Task: estimate the LDA result for rock-salt InP (Fm-3m) (remark: doubtful).
Answer: average DOS within approximately ±0.4 eV of the Fermi level 0.489 states/eV per atom

Q: What does PBEsol give for C₅NV₃Zr₃ (P4/mmm)?
A: The average DOS within approximately ±0.4 eV of the Fermi level is 0.531 states/eV per atom and the maximum local spin moment is 0.238 μ_B.

Q: What does LDA+SOC give for MoNb₃ (P4/mmm)?
A: The average DOS within approximately ±0.4 eV of the Fermi level is 1.139 states/eV per atom.

Task: estimate the LDA result for AgCd₃Nb₆ (Amm2).
Answer: average DOS within approximately ±0.4 eV of the Fermi level 0.664 states/eV per atom

Task: estimate the LDA result for C₆NbTa₄V (P3̄m1).
Answer: average DOS within approximately ±0.4 eV of the Fermi level 0.379 states/eV per atom

Task: estimate the r2SCAN result for NbNi₄V (Cmmm).
Answer: average DOS within approximately ±0.4 eV of the Fermi level 0.635 states/eV per atom and frequency of the highest optical mode at Γ in the computed cell 280.5 cm⁻¹

Q: What does PBEsol give for C₂GeSi₈Sn (Cm)?
A: The average DOS within approximately ±0.4 eV of the Fermi level is 0.203 states/eV per atom, the VRH shear modulus G is 41.30 GPa, the E_VRH is 107.2 GPa, the frequency of the highest optical mode at Γ in the computed cell is 714.2 cm⁻¹, the mixing energy relative to GeSi₄C and SnSi₄C in the P3m1 structure is 7.691 meV atom⁻¹ and the polycrystalline Poisson's ratio ν (Hill average) is 0.297.

Task: estimate the WC result for AuLiPd₆Pt₄ (I4/mmm).
Answer: average DOS within approximately ±0.4 eV of the Fermi level 1.274 states/eV per atom

Q: What does LDA give for Hf₅InSc₃ (Fmm2)?
A: The average DOS within approximately ±0.4 eV of the Fermi level is 1.297 states/eV per atom.

Q: What does PBEsol give for lithium auride (P4/mmm) (m/n superlattice, m = 3, n = 3)?
A: The average DOS within approximately ±0.4 eV of the Fermi level is 0.287 states/eV per atom.

Q: What does HSE06 give for BiNb₃ (Pm3̄n)?
A: The average DOS within approximately ±0.4 eV of the Fermi level is 0.381 states/eV per atom and the frequency of the highest optical mode at Γ in the computed cell is 220.0 cm⁻¹.

Task: estimate the r2SCAN+SOC result for MoPt3Zn2 (P4/mmm).
Answer: average DOS within approximately ±0.4 eV of the Fermi level 0.423 states/eV per atom

Task: estimate the GAM result for NbPd₂Ti₃ (P4/mmm).
Answer: average DOS within approximately ±0.4 eV of the Fermi level 1.433 states/eV per atom

Q: What does PBEsol+SOC give for Fe₂HgMgN₂Ni₄ (I4/mmm)?
A: The average DOS within approximately ±0.4 eV of the Fermi level is 0.896 states/eV per atom, the maximum local spin moment is 2.072 μ_B and the magnitude of the largest atomic orbital magnetic moment is 0.089 μ_B.

Task: estimate the HISS result for nickel digermanide (Fm3̄m) (remark: doubtful).
Answer: average DOS within approximately ±0.4 eV of the Fermi level 0.227 states/eV per atom

Q: What does optB86b-vdW give for Ti2Mo2S5Te3 (P3m1) (+0.75% uniaxial strain along [1-100])?
A: The average DOS within approximately ±0.4 eV of the Fermi level is 0.474 states/eV per atom.

Q: What does vdW-DF-cx give for Au₄CaSrY₂Zn₄ (C2/m) (remark: doubtful: the average over energy may be far from the value at the Fermi level itself, and can even change the other way)?
A: The average DOS within approximately ±0.4 eV of the Fermi level is 0.613 states/eV per atom.

Task: estimate the r2SCAN result for Sc2Pb (P63/mmc).
Answer: average DOS within approximately ±0.4 eV of the Fermi level 1.261 states/eV per atom

Q: What does optB88-vdW give for HfCu (Cmme)?
A: The average DOS within approximately ±0.4 eV of the Fermi level is 0.525 states/eV per atom.

Q: What does r2SCAN give for GeSi₄Sn (Cm)?
A: The average DOS within approximately ±0.4 eV of the Fermi level is 0.093 states/eV per atom and the frequency of the highest optical mode at Γ in the computed cell is 476.4 cm⁻¹.

Task: estimate the PBEsol result for AgHfPd₃Zr (Imm2).
Answer: average DOS within approximately ±0.4 eV of the Fermi level 0.430 states/eV per atom, frequency of the highest optical mode at Γ in the computed cell 195.4 cm⁻¹ and mixing energy relative to Hf₂Pd₃Ag and Zr₂Pd₃Ag in the P4mm structure 0.025 meV atom⁻¹

Task: estimate the LDA result for BaLa₂Si₄SrZn₄ (C2/m).
Answer: average DOS within approximately ±0.4 eV of the Fermi level 0.470 states/eV per atom

Task: estimate the HSE06 result for MgRh₄Zn₃Zr₄ (I4mm) (-1.6% [001] uniaxial strain).
Answer: average DOS within approximately ±0.4 eV of the Fermi level 0.445 states/eV per atom, E_strained − E_unstrained 1.651 meV atom⁻¹ and uniaxial stress σ (positive in tension) -2.168 GPa

Task: estimate the HSE06 result for CCoLu (P4₂/mmc).
Answer: average DOS within approximately ±0.4 eV of the Fermi level 0.276 states/eV per atom, spin polarization near E_F -29.31 % and maximum local spin moment 2.006 μ_B

Q: What does LDA (VWN) give for HfMn₃Ti₂V₆ (Immm)?
A: The average DOS within approximately ±0.4 eV of the Fermi level is 1.054 states/eV per atom.

Q: What does HISS give for Cu₆In₃Nb₂Ta (Cmmm)?
A: The average DOS within approximately ±0.4 eV of the Fermi level is 0.332 states/eV per atom.

Q: What does optB86b-vdW give for Au₃V (R3̄m)?
A: The average DOS within approximately ±0.4 eV of the Fermi level is 1.005 states/eV per atom, the spin polarization near E_F is 54.26 % and the maximum local spin moment is 2.494 μ_B.

Task: estimate the SG4 result for In₅La₂Rh₄Zn (Cmmm) (remark: doubtful).
Answer: average DOS within approximately ±0.4 eV of the Fermi level 0.680 states/eV per atom

Q: What does LDA give for AlB₄Mg (P6/mmm) (m/n superlattice, m = 1, n = 1)?
A: The average DOS within approximately ±0.4 eV of the Fermi level is 0.115 states/eV per atom, the Drude plasma energy ħω_p averaged over directions is 6.339 eV, the intraband plasma energy for polarisation parallel to the basal plane is 6.625 eV, the c-axis Drude plasma frequency is 5.724 eV, the direction-averaged ρλ is 14.23 10⁻¹⁶ Ω m² and the ab-plane ρ × λ is 13.38 10⁻¹⁶ Ω m².

Task: estimate the PBEsol result for MgNiSc₂ (P4/mmm).
Answer: average DOS within approximately ±0.4 eV of the Fermi level 0.803 states/eV per atom, VRH shear modulus G 40.13 GPa, E_VRH 102.4 GPa, frequency of the highest optical mode at Γ in the computed cell 386.2 cm⁻¹, polycrystalline Poisson's ratio ν (Hill average) 0.276 and longitudinal wave velocity of the polycrystalline aggregate 5.743 km/s

Q: What does HSE06 give for HfNiTiW₃ (R3m)?
A: The average DOS within approximately ±0.4 eV of the Fermi level is 0.773 states/eV per atom, the VRH shear modulus G is 71.56 GPa, the E_VRH is 193.6 GPa, the frequency of the highest optical mode at Γ in the computed cell is 307.0 cm⁻¹, the mixing energy relative to HfTiNi₄ and HfTiW₄ in the F4̄3m structure is 175.0 meV atom⁻¹ and the polycrystalline Poisson's ratio ν (Hill average) is 0.353.

Task: estimate the AM05 result for CdInPd3Si (R3m).
Answer: average DOS within approximately ±0.4 eV of the Fermi level 0.416 states/eV per atom